DFT results

PBEsol ΔSCF on r2SCAN+rVV10 geometries run on am-InGaZnO4 with a surface OH concentration of 6.9 per nm², surface O atom (bonded to In, and to Ta of the adsorbate; accepting an H bond from O; 0.1 Å above the adsorbate-free surface's top heavy atom) beside intact adsorbed TaCl5, adsorbed at a surface density of 0.86 × 10¹⁴ per cm² (remark: its lab check passed, but had no case like this; one small patch, and a learned potential made the glass; the surface is metastable, as it has a lower form; at best metastable, as a reacted form is lower; a bond of the surface opens) finished: binding energy Eb of the oxygen 1s level with respect to the vacuum level of the surface without adsorbates (calibrated to one measured line) = 535.26 eV, O 1s chemical shift referenced to the substrate's own O 1s line = 0.61 eV
HSE06-D3(BJ)//r2SCAN+rVV10 run on otherwise clean 2×1-reconstructed Si(001) with one Sn atom at the closest like top site that shares no bond with the site, reaction Cl* + H* → HCl(g) (recombinative desorption) at the two atoms of one dimer (Si-Cl and Si-H), cell cross-section 2.36 nm² parallel to the surface (remark: not checked against measurements) finished: reaction energy to the separated products = 2.81 eV
r2SCAN+rVV10 run on one Sn atom on free-standing graphene with a divacancy whose 4 rim atoms are replaced by N and O in turn, where it lands finished: Bader charge of Sn = 1.35 e, Sn magnetic moment (Hirshfeld) = 0.00 μ_B, total magnetic moment = 0 μ_B, nearest-neighbour Sn–N distance = 2.23 Å, nearest-neighbour Sn–O distance = 2.30 Å
r2SCAN+rVV10 run on atomic F adsorbed on bare NiSi(010), in the setting Pnma, whose b is the shortest axis, coverage 0.89 per nm² (remark: the thin slab distorts; the surface is metastable, as it has a lower form) finished: slab deformation energy = 0.06 eV, interaction energy between the distorted adsorbate and distorted surface = -5.63 eV, nonlocal correlation contribution to the adsorption energy (dispersion) = -0.06 eV, zero-point energy change upon adsorption (ΔZPE) = 0.06 eV, top harmonic vibrational wavenumber of the adsorbate = 836 cm⁻¹
PBE0-D3(BJ)/SMD//B3LYP-D4 run on cleavage of the Si–Ge bond by HF in water for the SiH(GeH3)(OH)-GeH3 cluster model of SiGe, with 3 extra explicit water molecules and 1 M etchant, via an associative route other than the lowest route identified (remark: this method missed its lab check; a structure keeps a stray imaginary mode; ωB97M-V's barriers for Ge and SiGe are far above those from measured etch rates) finished: Gibbs free energy of activation ΔG‡ at 25 °C for the greatest climb from the reactants or any previously reached minimum = 81.1 kJ mol⁻¹
r2SCAN-D4//ωB97X-D3(BJ) run on gas-phase dissociative ionization e⁻ + SiBr(OMe) → Si(OMe)⁺ + Br + 2 e⁻ (remark: not checked against measurements) finished: thermochemical threshold at 0 K = 10.35 eV
DFT-HSE06 run on HfZrO4 (Cmmm), Ge on Zr's site (remark: a charge may not be stable) finished: ZPL position for electron capture by a center of charge +1 = 4.82 eV, Franck-Condon shift dFC for capture of an electron by a center of charge +1 = 1.51 eV, mean energy of the phonons coupled to electron capture by a center of charge +1 = 50 meV, Huang–Rhys factor (lower bound) for electron capture in the +1 charge state = 30.1, classical ΔEb for nonradiative electron capture at charge +1 = 1.81 eV, luminescence band maximum for radiative capture of an electron by the defect with charge +1 = 3.31 eV
r2SCAN+rVV10 run on Si(110) surface with Cl termination, reaction PH3(g) + Cl* → PH2* + HCl(g) (exchange with a surface group; the two bonds swap partners) at a surface Si atom, cell cross-section 1.25 nm² parallel to the surface (remark: not checked against measurements; includes the strain of a crowded layer) finished: E_ads before reaction (negative = bound) = -0.17 eV, overall reaction energy, from separated reactants to separated products = 0.52 eV, pre-desorption reaction energy, from separated reactants to adsorbed products = 0.31 eV, ΔE_des of the gaseous product = 0.21 eV
HSE06 ΔSCF on r2SCAN+rVV10 geometries run on (OH + H)/Ge(100)-(2×1) (one pair per dimer, all OH on one side of the row), Cl atom (in Cl3Hf; bonded to Hf; one of 3 alike) of the adsorbed product of the step O-H* + HfCl4 → O-HfCl3* + HCl, adsorbed at a surface density of 0.78 × 10¹⁴ per cm² (remark: not checked against measurements; the product may have lower forms) finished: Cl 2p3/2 binding energy shift relative to Cl bonded to Hf in gas-phase HfCl4 = -3.19 eV
ωB97M(2)//PBE0-D3(BJ) run on the gas-phase reaction SI2 → SI + I (remark: not checked against measurements; spin-orbit coupling is treated only roughly) finished: bond dissociation enthalpy at 298 K = 152.3 kJ mol⁻¹
rev-vdW-DF2 run on AlH(iPr-amd) adsorbed on Cu(111), iPr-amd: N,N'-diisopropylacetamidinate finished: shortest adsorbate-to-substrate Al–Cu bond distance = 2.45 Å, shortest adsorbate-to-substrate H–Cu bond distance = 1.65 Å, d(Al–C) in the adsorbate = 2.35 Å, largest C-C bond length inside the adsorbate = 1.53 Å, longest intra-adsorbate Al-N bond length = 1.94 Å, longest intra-adsorbate C-N bond length = 1.46 Å
B2GP-PLYP-D3(BJ)//ωB97X-D3(BJ) run on gas-phase dissociative ionization e⁻ + SnMe2(CF3) → SnMe2 + CF3⁺ + 2 e⁻ (remark: not checked against measurements) finished: thermochemical threshold at 0 K = 10.70 eV
harmonic transition-state theory on r2SCAN+rVV10//rev-vdW-DF2 run on surface decomposition of SiCl2* to SiCl* + Cl* on the Si termination of Mo3Si(110) (remark: the same calculation in rev-vdW-DF2 missed its lab check on barriers) finished: log10 kf(200 °C) in s⁻¹ = 7.8, log10 kf(300 °C) in s⁻¹ = 8.7, log10 kf(400 °C) in s⁻¹ = 9.3, log10(k_rev/s⁻¹) at 300 °C, per site at unit coverages = 8.2, log10 of the fraction of gas-phase collisions with the surface that lead to reaction at 300 °C = 0.0
HISS run on an interstitial O2 molecule in amorphous In-Ga-Zn oxide (In:Ga:Zn = 1:1:2), at a site beside a void where it rests at charge 0 as a triplet O2 molecule, with O bonded to no metal, and O bonded to Zn at 2.36 Å, Zn at 2.44 Å (remark: a learned potential made the glass; not checked against measurements, and a related check on crystals missed; one site in one model) finished: effective electron–electron correlation energy U = 0.04 eV
B2GP-PLYP-D3(BJ)//ωB97X-D3(BJ) run on the gas-phase dissociative electron attachment e⁻ + AsCl2(NEtMe) → AsCl(NEtMe)⁻ + Cl (remark: not checked against measurements) finished: thermochemical threshold at 0 K = 1.92 eV
r2SCAN+rVV10 run on free-standing (100)-oriented film of polar orthorhombic HfO2 (Pmn21, 3 cation layers thick), indices based on a 3.4 × 5.1 × 3.8 Å unit cell, bare surfaces (remark: the same calculation in HSE06 missed its lab check; it may have no barrier to the lower form; only metastable; the k-mesh can miss a band edge) finished: IE from the bulk valence band edge (two-face mean) = 5.99 eV
optB88-vdW//rev-vdW-DF2 run on surface reaction HCN(a) → CH(a) + N(a) on the Si termination of TiSi(210) (unit cell axes b < c < a) (remark: not checked against measurements) finished: ΔEr (each adsorbed species calculated separately) = -0.67 eV
DFT-r2SCAN run on monoclinic Ga2O3, As atom occupying a Ga lattice site (As_Ga), lowest-energy structure taken separately for each charge (remark: its two charges lie on unlike sites or axes; not checked against measurements) finished: E(2+/0) - E_VBM = 2.21 eV, dε(+2/0)/dP, referenced to the VBM = 25 meV/GPa, d(EC − ET)/dp, +2/0 level = 20 meV/GPa
transition-state theory on rev-vdW-DF2//r2SCAN+rVV10 run on amorphous SiO2 film surface with an areal OH density of 4.1/nm², reaction O-H* + Hf(NMe2)4 → O-Hf(NMe2)3* + HNMe2 (Hf(NMe2)4 = tetrakis(dimethylamido)hafnium) at a full inhibitor layer of tris(dimethylamino)(methyl)silane (bound by SiMe(NMe2)3 + H* → SiC5H15N2* + C2H7N; 1.4 per nm²), less one molecule per cell,, 1.45 nm² supercell, gas pressure 10 Pa (remark: not checked against measurements; an upper limit; one patch of a glass that a learned potential made; other bonds change too; the slab has a lower form; with estimated vibrations) finished: log10 of net reaction events per site per second at 150 °C, disregarding competing reactions = 4.1, log10 of net reaction events per site per second at 250 °C, disregarding competing reactions = 4.1, log10 of net reaction events per site per second at 350 °C, disregarding competing reactions = 4.0
rev-vdW-DF2 run on β-Si3N4(0001) with 6.0 OH and 6.0 NH per nm², ordered monolayer of the silanetriol C2H8O3Si (O-H* + R-Si(OH)3 → O-Si(OH)2R* + H2O, R = ethyl) (remark: this kind of calculation missed its lab check; the silanes aren't cross-linked) finished: most favorable packing density by energy per molecule (2 or 4) = 2.00 molecules/nm²
RPBE run on supported Co_6 cluster on bare RuO2(110), most favorable adsorption geometry found, cluster unreacted with the surface (remark: the same calculation in r2SCAN+rVV10 missed its lab check; rests on an intact structure that is metastable against reacting with the surface; the slab's magnetism may be an artefact) finished: dissociation energy into adsorbed 4-atom and 2-atom clusters = 0.82 eV, dissociation energy into adsorbed 3-atom and 3-atom clusters = 0.89 eV
r2SCAN+rVV10 run on fluorinated α-Al2O3(0001), with 15.3 bridging F per nm², surface F atom (bonded to O of the adsorbate; 1.4 Å above the adsorbate-free surface's top heavy atom) beside reacted atomic O (turned into FO (with F from the slab, on Al)), coverage 0.73 per nm² (remark: other products may be lower) finished: F–O(ads) bond length = 1.43 Å
r2SCAN ΔSCF run on MgO, O self-interstitial (O_i), charge 0, atom: O with 6 Mg at 2.05 to 2.17 Å and 1 O at 2.53 Å, 3.7 Å from the defect (remark: such values missed their lab check) finished: O 1s core-electron binding energy shift (ΔCEBE) relative to the pristine lattice = -0.24 eV, initial-state contribution to the O 1s core-level shift relative to the perfect crystal = -0.23 eV, core-hole screening component of the oxygen 1s XPS chemical shift vs. the defect-free crystal = -0.01 eV
DFT-HSE06 run on Si vacancy near the interface of SiO2 on Si(001) under 1.5% biaxial tension, 7.6 Å into the Si from interface 1, at a site bonded to 4 Si (remark: one site in one model; one charge is only metastable; this method missed its lab check) finished: ε_vert(+2→+1) − EV(Si) = -0.18 eV, relaxation energy after the vertical transition from charge +2 to +1 = 0.17 eV, ε_vert(+1→+2) − EV(Si) = -0.52 eV, relaxation energy after the vertical transition from charge +1 to +2 = 0.18 eV, ΔQ = (Σ mi ΔR_i²)^½ between charge states +2 and +1 = 2.3 amu^½ Å
ωB97M-V//ωB97X-D3(BJ) run on gas-phase dissociation W(iPr)F5⁻ → W(iPr)F4⁻ + F (remark: not checked against measurements) finished: dissociation energy at 0 K = 5.10 eV
a collision-limit estimate on r2SCAN-D4//PBE0-D3(BJ) run on gas-phase reaction BiCl2(hmds) → BiCl2 + hmds, hmds: bis(trimethylsilyl)amido (remark: not checked against measurements) finished: log10(k∞,max/s⁻¹) at 200 °C = -5.8, log10(k∞,max/s⁻¹) at 300 °C = -1.1, log10(k∞,max/s⁻¹) at 400 °C = 2.1
DFT-HSE06 run on interstitial O atom near the interface of a HfO2 layer on Si(001), 3.5 Å into the Si from interface 1, the upper (001) face of Si against HfO2, bonded to 2 Si at charge 0, Fermi level at the VBM of Si, against O2 molecules (remark: one site in one model; not converged with the cell's size; not checked against measurements) finished: defect formation energy in charge state 0 = -3.02 eV
rev-vdW-DF2 run on atomic C adsorbed on Ir(111) precovered with 3.9 CO per nm², 1.03 nm² cell finished: Bader charge on the adsorbate (net) = -0.47 e, Δφ on adsorption = 0.03 eV, top harmonic vibrational frequency of the adsorbed species = 587 cm⁻¹
binary-encounter-Bethe (BEB) theory on Hartree-Fock orbitals with an ωB97M-V threshold run on gaseous Pd(PF3)2, name: bis(trifluorophosphine)palladium (remark: not checked against measurements; Hartree-Fock's electronic state may differ from DFT's) finished: total ionization cross section at an incident electron energy of 10 eV = 0.0831 Å², total ionization cross section at an incident electron energy of 12 eV = 0.436 Å², total ionization cross section at an incident electron energy of 15 eV = 1.43 Å², total ionization cross section at an incident electron energy of 20 eV = 3.21 Å², total ionization cross section at an incident electron energy of 30 eV = 7.58 Å², total ionization cross section at an incident electron energy of 50 eV = 12.4 Å²
rev-vdW-DF2 run on the reaction CH2CH* → CH2* + CH* on Si-terminated CoSi2(111) finished: r‡(C–C), breaking bond = 2.35 Å, imaginary frequency of the transition state (magnitude, rigid slab) = 260 cm⁻¹, total net Bader charge of the adsorbed species in the TS geometry = -1.74 e, zero-point vibrational energy correction to the forward reaction barrier = -0.09 eV
DFT-r2SCAN run on amorphous oxide of In and Ga in the atomic ratio 3:1, Ga atom (bonded to 4 O; 2.86 Å from the defect) at an O vacancy (charge +2; the missing O was bonded to 2 In and 1 Ga; nearest metals In at 2.5 Å, In at 2.6 Å, Ga at 2.9 Å, Ga at 3.1 Å and In at 3.5 Å) (remark: such values missed their lab check; a learned potential made the glass) finished: ⁷¹Ga NMR quadrupolar coupling parameter C_Q = -9.1 MHz, EFG asymmetry parameter η = 0.80
rev-vdW-DF2//PBE0-D3(BJ) run on gas-phase reaction Al(N(CH3)2)Br2 → AlHBr2 + CH3NCH2 (remark: not checked against measurements) finished: heat of reaction, ΔH, at 298 K = 171.7 kJ mol⁻¹